{"compound": "rhombohedral Nb3O24P6Zr", "space_group": "R3", "method": "DFT (r2SCAN)", "average Zr Bader charge [e]": 2.84, "average Nb Bader charge [e]": 2.92, "average P Bader charge [e]": 3.92, "average O Bader charge [e]": -1.46}
{"compound": "monoclinic AgGa2Zr2", "space_group": "C2/m", "method": "DFT (r2SCAN)", "average Zr Bader charge [e]": 1.38, "average Ag Bader charge [e]": -0.90, "average Ga Bader charge [e]": -0.93}
{"compound": "tetragonal GaGe7Zr4", "space_group": "I-4m2", "method": "DFT (r2SCAN)", "average Zr Bader charge [e]": 1.44, "average Ga Bader charge [e]": -0.23, "average Ge Bader charge [e]": -0.79}
{"compound": "tetragonal AuV7", "space_group": "I4/mmm", "method": "DFT (r2SCAN)", "average V Bader charge [e]": 0.27, "average Au Bader charge [e]": -1.92}
{"compound": "orthorhombic Br3MgTl", "space_group": "Pnma", "method": "r2SCAN+rVV10", "average Tl Bader charge [e]": 0.70, "average Mg Bader charge [e]": 1.71, "average Br Bader charge [e]": -0.81}
{"compound": "orthorhombic Ga6HfSc5", "space_group": "Immm", "method": "DFT (r2SCAN)", "average Sc Bader charge [e]": 1.36, "average Hf Bader charge [e]": 0.94, "average Ga Bader charge [e]": -1.29}
{"compound": "monoclinic Ag5Cl12In2", "space_group": "C2/m", "method": "r2SCAN+rVV10", "average Ag Bader charge [e]": 0.68, "average In Bader charge [e]": 1.73, "average Cl Bader charge [e]": -0.57}
{"compound": "trigonal Ni2P2Ti", "space_group": "P-3m1", "method": "DFT (r2SCAN)", "average Ti Bader charge [e]": 1.53, "average Ni Bader charge [e]": 0.12, "average P Bader charge [e]": -0.89}
{"compound": "orthorhombic Fe2ZnZr6", "space_group": "Immm", "method": "DFT (r2SCAN)", "average Zr Bader charge [e]": 0.87, "average Fe Bader charge [e]": -1.92, "average Zn Bader charge [e]": -1.38}
{"compound": "monoclinic HfTe5", "space_group": "Cm", "method": "r2SCAN+rVV10", "average Hf Bader charge [e]": 1.74, "average Te Bader charge [e]": -0.35}
{"compound": "La3PtSi2", "space_group": "Pnma", "method": "DFT (r2SCAN)", "average La Bader charge [e]": 1.38, "average Pt Bader charge [e]": -1.62, "average Si Bader charge [e]": -1.26}
{"compound": "La3AgSiSe7", "space_group": "P63", "method": "DFT (r2SCAN)", "average Ag Bader charge [e]": 0.15, "average La Bader charge [e]": 1.88, "average Si Bader charge [e]": 2.24, "average Se Bader charge [e]": -1.15}
{"compound": "monoclinic CaS3Sn", "space_group": "P21/c", "method": "r2SCAN+rVV10", "average Ca Bader charge [e]": 1.53, "average Sn Bader charge [e]": 1.58, "average S Bader charge [e]": -1.04}
{"compound": "tetragonal AlAu2Y2", "space_group": "P4/mbm", "method": "DFT (r2SCAN)", "average Y Bader charge [e]": 1.75, "average Au Bader charge [e]": -1.79, "average Al Bader charge [e]": 0.08}
{"compound": "hexagonal Al3Mg4", "space_group": "P6/mmm", "method": "DFT (r2SCAN)", "average Al Bader charge [e]": -1.30}
{"compound": "tetragonal Ag3PSe4", "space_group": "I-42m", "method": "r2SCAN+rVV10", "average Ag Bader charge [e]": 0.35, "average P Bader charge [e]": 0.54, "average Se Bader charge [e]": -0.39}
{"compound": "tetragonal BPt2Rh4Zr2", "space_group": "I4/mmm", "method": "DFT (r2SCAN)", "average Zr Bader charge [e]": 1.86, "average Rh Bader charge [e]": -0.53, "average Pt Bader charge [e]": -0.94, "average B Bader charge [e]": 0.29}
{"compound": "tetragonal GeRhSi2Sr", "space_group": "I4mm", "method": "DFT (r2SCAN)", "average Sr Bader charge [e]": 1.36, "average Rh Bader charge [e]": -1.33, "average Ge Bader charge [e]": -0.50, "average Si Bader charge [e]": 0.24}
{"compound": "hexagonal FeInO3", "method": "r2SCAN+U", "average Fe Bader charge [e]": 1.89, "average In Bader charge [e]": 1.97, "average O Bader charge [e]": -1.29}
{"compound": "rhombohedral Ce3Na3PaS8", "space_group": "R-3m", "method": "r2SCAN+rVV10", "average Na Bader charge [e]": 0.87, "average Ce Bader charge [e]": 1.88, "average Pa Bader charge [e]": 2.23, "average S Bader charge [e]": -1.31}
{"compound": "monoclinic AlCa3Si3", "space_group": "C2/m", "method": "DFT (r2SCAN)", "average Ca Bader charge [e]": 1.33, "average Al Bader charge [e]": 1.40, "average Si Bader charge [e]": -1.80}
{"compound": "ZnCoO3", "space_group": "C2/c", "method": "r2SCAN+U", "average Zn Bader charge [e]": 1.36, "average Co Bader charge [e]": 1.68, "average O Bader charge [e]": -1.02}
{"compound": "triclinic C16H12N2S", "space_group": "P-1", "method": "r2SCAN+rVV10", "average C Bader charge [e]": 0.11, "average H Bader charge [e]": 0.06, "average N Bader charge [e]": -1.31, "average S Bader charge [e]": 0.20}
{"compound": "tetragonal Ir3La2PtSn4", "space_group": "P-4m2", "method": "DFT (r2SCAN)", "average La Bader charge [e]": 1.65, "average Ir Bader charge [e]": -1.41, "average Pt Bader charge [e]": -1.02, "average Sn Bader charge [e]": 0.48}